DFT (PBEsol) predicts that molybdenum atoms randomly occupying silicon lattice sites in Mo3Si (space group Pm-3n) (3.1 per 100 lattice sites, or 12% of the Si sites) has a shortest Si–Si distance of 4.18 Å, a minimum Si–Mo nearest-neighbor distance of 2.69 Å and a shortest Mo–Mo distance of 2.41 Å.
r2SCAN+rVV10 gives the etch step (*Si)2(*SiH)Si(OH) + HF(g) + HF(g) → (*Si)2(*SiH)SiF + HF(g) + H2O(g) (HF replacing OH, with a second HF as the proton's relay) on one-OH-one-H-per-dimer Si(100)-(2×1) with all OH on the same side of the row (1.18 nm² cell) (remark: this method missed its lab check on barriers; a barrierless path may exist; a higher saddle may lie on the way; the saddle covers only a later part of the step) an activation barrier relative to the adsorbed state of 0.46 eV, a transition-state energy relative to the separated reactants of -0.73 eV and an overall energy barrier, desorption included (largest energy rise from any state to any later state) of 0.90 eV.
harmonic transition-state theory on RPBE//rev-vdW-DF2 gives *CHCCHCHCCH → *CHCCHCHCC + *H over Mo(111) a log10(k_f/s⁻¹) at 200 °C of 8.3, a log10(k_f/s⁻¹) at 300 °C of 9.2, a log10(k_f/s⁻¹) at 400 °C of 9.8, a 300 °C reverse rate constant per site at unit coverages, log10(k/s⁻¹) of 5.5 and a common logarithm of the reaction probability per molecule striking the surface from the gas at 300 °C of 0.0.
DFT (r2SCAN) gives the 18 non-hydroxyl O atoms (those within 4 Å of the defect) at an O vacancy holding two H (charge +2; as one H on metal and a hydroxyl; the missing O was bonded to 1 In and 2 Ga; nearest metals Ga at 1.9 Å, Ga at 2.1 Å, In at 2.3 Å, Zn at 2.9 Å and Zn at 3.1 Å) in amorphous form of InGaZnO4 (remark: not checked against measurements; a learned potential made the glass; includes a lasting rearrangement of the glass; without the cell's charged background, about 0.2 eV higher per unit of positive charge) an initial-state ⟨E_B(defect) − E_B(no defect)⟩ for the O 1s level of the same atoms of 0.06 eV.
r2SCAN with semicore states predicts that an O atom (bonded to 2 In and 1 Ga at 1.87 to 2.08 Å) in amorphous indium gallium zinc oxide with an atomic ratio of In:Ga:Zn = 1:4:1 (defect-free, quenched sample 2) (remark: such values missed their lab check; a learned potential made the glass) has a ¹⁷O C_Q of 4.48 MHz.
PBEsol on HSE06 geometries predicts that the point defect Fe_{Al} in alpha-Al2O3 (charge 0, spin 5/2, about C3 symmetry, nucleus: Al with 6 O at 1.84 to 1.97 Å, 3.22 Å from the atom with the most spin, mean of 3 alike) has a ²⁷Al quadrupolar coupling constant of 1.96 MHz and a Voronoi spin population of the atom of 0.005 electrons.
hybrid DFT (HSE06) gives substitutional N on the O site in amorphous In-Zn-O (In:Zn = 1:3) (at an O site originally bonded to Zn at 1.99 Å, Zn at 2.02 Å, In at 2.13 Å, In at 2.30 Å, Fermi level at the conduction band minimum, against ½N2 and ½O2) (remark: a learned potential made the glass; not checked against measurements, and a related check on crystals missed; one site in one model) an E_f (q = +1) of 5.98 eV and an E_f (q = -1) of 3.68 eV.
hybrid DFT (HSE06) gives a Si3≡Si• dangling bond near the Si2N2O/Si(001) interface (1.0 Å into the Si from interface 2, total charge 0, reaction: Si• + HF → Si-F + H) (remark: one path at one site in one model; a route with other bond changes is lower; the released atom ends up bonded, not free; an end point may not be fully relaxed; not checked against measurements) a transition-state energy relative to the isolated neutral dangling bond and gas-phase HF of 1.56 eV.